Calculated properties

| formula | space group | system | theory | computed band gap [eV] |
|---|---|---|---|---|
| InGaAlN3 | P3m1 | -0.75% biaxial strain in the (11-20) plane | HSE06@PBE | 2.37 |